First-principles data

hydroxylated monoclinic HfO2(001) surface (7.6 bridging OH/nm²), surface O atom (bonded to 2 Hf, and to Hf of the adsorbate; 0.1 Å below the adsorbate-free surface's top heavy atom; O-Hf 2.15 to 2.21 Å, O-adsorbate Hf 2.00 Å) beside the adsorbed product of the step O-H* + (O)2Hf(NEtMe)2* → (O)3Hf(NEtMe)* + HNEtMe (earlier: Hf(NEtMe)4 binds at O-H and loses NEtMe as HNEtMe, then the grafted group loses NEtMe as HNEtMe to another O-H), adsorbate coverage of 0.95 per nm² by HSE06 ΔSCF on r²SCAN+rVV10 geometries (remark: its lab check passed, but had no case like this; the product may have lower forms) -> core-level O 1s binding energy (from the vacuum level of the adsorbate-free surface, calibrated to one measured line) 535.69 eV, core-level O 1s binding-energy shift (relative to the substrate's own line) 0.38 eV